Simulation summary

According to r²SCAN, an ultrathin sheet of H₂MnO₂ (biaxial strain ε∥ = -1%) has a frequency of the lowest Γ-point optical mode (negative values denote imaginary frequencies) of 228.3 cm⁻¹.